Calculated properties

Mg-Pd-Au compound Mg₅Pd₆Au [Immm, no. 71] / DFT (r2SCAN) / shear modulus: 47.2 GPa / Young's modulus: 125 GPa / Poisson ratio: 0.32 / density: 8.45 g/cm³ / hydrostatic bulk modulus: 116 GPa / universal anisotropy index: 1.4
Hf-Au-Al compound Hf₂AuAl₃ [R3̄m, no. 166] / DFT (r2SCAN) / shear modulus: 94.8 GPa / Young's modulus: 233 GPa / Poisson ratio: 0.23 / density: 10.2 g/cm³ / hydrostatic bulk modulus: 141 GPa / universal anisotropy index: 0.01